Simulation summary

Calculations on Si4TaVZr2 (Pmmm, no. 47) with DFT (PBEsol) yield an energy of formation of -0.4 eV per atom. With DFT (r2SCAN), we obtain for Hf3TiO8 (Cmmm) an energy of formation of -3.6 eV per atom. Calculations on AlTaW (P-6m2, no. 187) with rev-vdW-DF2 yield an energy of formation of 0.2 eV per atom. Calculations on ErMn6Si3P (P-6m2) with DFT (PBE) yield an energy of formation of -0.5 eV per atom. With DFT-LDA, we obtain for Cd2MgO4Zn (R3m, no. 160) an energy of formation of -1.6 eV per atom. With DFT (PBE), we obtain for Al2LiNaSe4 (C2221, no. 20) (remark: doubtful: it includes the strain energy of another functional's geometry) an energy of formation of -1.0 eV per atom. Calculations on GeSbScTe4 (R3m, no. 160) with DFT (r2SCAN) (remark: doubtful: it includes the strain energy of another functional's geometry) yield an energy of formation of -0.5 eV per atom. Calculations on CrMoN3Ti (P3m1, no. 156) with RPBE (remark: doubtful: it includes the strain energy of another functional's geometry) yield an energy of formation of -0.6 eV per atom.